According to optB88-vdW, a nanosheet of FeCoO4 (space group P2/m) (N = 2 layers) has a magnetic moment of 0.50 μB/atom.
According to PBE+U, the (001) face of rutile VO2 (space group P4_2/mnm) (5.6-Å-thick slab) has a magnetic moment of 0.33 μB/atom.
At the DFT-LDA level, Li2FeNiO4 (space group I-4m2) shows a magnetic moment of 0.35 μB/atom.
At the DFT (PBEsol) level, the (0001) face of hexagonal Ce2O3 (5.9-Å-thick slab) shows a magnetic moment of 0.40 μB/atom.